DFT results

[PBEsol] 1H-CaAlSi [P-6m2], (11-20) surface, 12.6 Å film: density of states within about 0.2 eV of the Fermi energy = 0.412 states/eV per atom
[PBEsol] ordered Sc0.5Al0.5N(010) slab [Pmmn], 10.9 Å slab: average nearest-neighbor distance = 2.079 angstrom, vertical distance between the film's topmost and bottommost nuclei = 8.750 angstrom, minimum interatomic distance = 2.032 angstrom